* cesium rubidium cerium fluoride CsRb2CeF6 in #14: r2SCAN+U n-type DOS effective mass 0.45 m₀, effective density of states in the conduction band at 300 K 7.6e+18 cm^-3, CB1–CB2 separation within the CBM spin channel 0.18 eV, separation between the spin-up and spin-down conduction band minima 0.02 eV, mdh* 28 m₀, NV (300 K) 3.7e+21 cm^-3
* C10H16N6NiO6 in #14: r2SCAN+rVV10 n-type DOS effective mass 4.1 m₀, effective density of states in the conduction band at 300 K 2.1e+20 cm^-3, CB1–CB2 separation within the CBM spin channel 0.00 eV, separation between the spin-up and spin-down conduction band minima 0.07 eV, mdh* 16 m₀, NV (300 K) 1.6e+21 cm^-3
* Br8Ge3Tl2 in #12: r2SCAN+rVV10 n-type DOS effective mass 0.73 m₀, effective density of states in the conduction band at 300 K 1.6e+19 cm^-3, E_CB2 − E_CB1 0.34 eV, hole effective mass 0.70 m₀, mdh* 1.0 m₀, NV (300 K) 2.5e+19 cm^-3
* AuK2O4P in #11: r²SCAN n-type DOS effective mass 1.1 m₀, effective density of states in the conduction band at 300 K 3e+19 cm^-3, E_CB2 − E_CB1 0.66 eV, hole effective mass 0.53 m₀, mdh* 5.1 m₀, NV (300 K) 2.9e+20 cm^-3
* barium thulium gold telluride BaTmAuTe3 in #63: r2SCAN+rVV10 n-type DOS effective mass 0.95 m₀, effective density of states in the conduction band at 300 K 2.3e+19 cm^-3, E_CB2 − E_CB1 0.11 eV, hole effective mass 0.37 m₀, mdh* 0.45 m₀, NV (300 K) 7.6e+18 cm^-3
* As2FeO8Tl in #119: r2SCAN+U n-type DOS effective mass 1.9 m₀, effective density of states in the conduction band at 300 K 6.8e+19 cm^-3, CB1–CB2 separation within the CBM spin channel 0.00 eV, hole effective mass 2.1 m₀, mdh* 4.0 m₀, NV (300 K) 2e+20 cm^-3
* magnesium manganese oxide Mg3Mn4O7 in #71: r2SCAN+U n-type DOS effective mass 0.34 m₀, effective density of states in the conduction band at 300 K 4.9e+18 cm^-3, CB1–CB2 separation within the CBM spin channel 1.50 eV, hole effective mass 4.6 m₀, mdh* 8.5 m₀, NV (300 K) 6.2e+20 cm^-3
* C7H19Cl2N3OPtS in Cc: r2SCAN+rVV10 n-type DOS effective mass 8.7 m₀, effective density of states in the conduction band at 300 K 6.5e+20 cm^-3, E_CB2 − E_CB1 0.00 eV, hole effective mass 36 m₀, mdh* 15 m₀, NV (300 K) 1.5e+21 cm^-3